First-principles data

[PET-OMat-S (machine-learned potential)] Mg4SrO5 (C2/m): atomic volume = 12 Å3/atom
[DFT-r2SCAN] B20 RuSi, +2.4% uniaxial deformation along [110], cell otherwise fixed: elastic strain energy = 8.739 meV/atom, uniaxial stress (tension positive) = 8.712 GPa
[PET-OMat-S+D3(BJ) (machine-learned potential)] CF4 (C2/c), pressurized to 8 GPa: atomic volume = 10 Å3/atom
[vdW-DF3-opt1] C5H5N3O (P-1): calculated minimum direct band gap = 2.193 eV
[DFT-PBEsol] Cs2SeO3 (P321) (remark: doubtful): effective mass of electrons = 2.15 m0
[DFT-PBEsol] MgCu2La2 (Immm), fixed La2Cu2Zn cell: DOS within ~0.2 eV of EF = 0.878 states/eV per atom
[rVV10] C22H12S4 (P-1) (remark: doubtful: the cell isn't fully relaxed): direction-averaged hole mass mh (harmonic mean) = 3.883 m0, polycrystalline shear modulus in the Voigt-Reuss-Hill approximation = 5.18 GPa, Hill-averaged Young's modulus = 14.05 GPa, νH = 0.356
[DFT (LDA)] Al4Pt5Mg (P4/mmm) (remark: doubtful: it includes the strain energy of another functional's geometry): formation enthalpy = -0.9 eV/atom
[DFT-PBEsol] monoclinic TaBiBa2O6, -3% [010] uniaxial strain (remark: doubtful): direction-averaged hole mass mh (harmonic mean) = 0.431 m0
[DFT-PBEsol] Cs2TeCl4Br2 (I4/mmm): effective mass of electrons = 0.52 m0
[DFT-r2SCAN] CoRb2F6 (Fm-3m), -1.2% [001] uniaxial strain: largest local magnetic moment (spin contribution) = 3.467 Bohr magnetons, elastic strain energy = 0.159 meV/atom, uniaxial stress (tension positive) = -0.254 GPa
[B3LYP] SnPb5S3Te3 (P3m1), +2.4% uniaxial deformation along [0001], cell otherwise fixed: calculated minimum direct band gap = 1.479 eV
[DFT (LDA)] Ge2Bi2Se5, two-dimensional (2D) nanosheet, biaxial strain ε∥ = +0.5%: ionization potential = 5.6 eV
[HSE06+D3] SeF6 (Im-3m), at 6 GPa: atomic volume = 13 Å3/atom
[DFT (LDA)] AgCuPd2La2Ca2 (Cm), pressurized to 1 GPa: DOS within ~0.2 eV of EF = 0.702 states/eV per atom
[DFT-PBEsol] NiCuO2 (Pmmm), +1% uniaxial deformation along [010], cell otherwise fixed: DOS within ~0.4 eV of EF = 0.559 states/eV per atom, elastic strain energy = 0.770 meV/atom, uniaxial stress (tension positive) = 2.402 GPa
[DFT-r2SCAN] SbCr2AlO6 (R3): elastic stiffness coefficient c44 = 96.59 GPa, largest local magnetic moment (spin contribution) = 2.597 Bohr magnetons, νH = 0.316, isotropic aggregate VP = 7.534 km/s, polycrystalline transverse sound velocity = 3.911 km/s, Debye characteristic temperature from elastic data = 594.5 K
[DFT-r2SCAN] Pd4Hf3Si4 (Immm), fixed Nb3Pd4Si4 cell: bulk elastic modulus = 216 GPa
[DFT-r2SCAN] In3P2As (I-4m2): frequency of the lowest Γ-point optical mode (negative values denote imaginary frequencies) = 57.42 cm-1
[DFT-PBEsol] Lu5BiSe4 (Immm), on the lattice of Sc5BiSe4: Debye characteristic temperature from elastic data = 241.2 K
[DFT-r2SCAN] CuRuMg2 (P4/mmm), (110) in-plane biaxial strain of +1%: lattice parameter along the a axis = 4.168 Å, cell length c = 3.457 Å, calculated density = 5.898 g/cm^3, mean nearest-neighbour distance = 2.707 Å, d_min(Ru–first shell) = 2.707 Å, longest Ru–X distance (X = first-shell neighbor) = 2.974 Å
[DFT-PBEsol] Al5Mn2Cr (I4/mmm): calculated density = 4.563 g/cm^3, mean nearest-neighbour distance = 2.576 Å, lattice parameter along the a axis = 3.810 Å, cell length c = 14.88 Å, average nearest-neighbor distance at the 12-coordinate Cr site = 2.740 Å
[PET-OMAD-S (machine-learned potential)] GaY4Mg3 (P4/mmm): formation enthalpy = -0.2 eV/atom
[r²SCAN+SOC] SrCd2Sn2 (P21/m): formation enthalpy = -0.4 eV/atom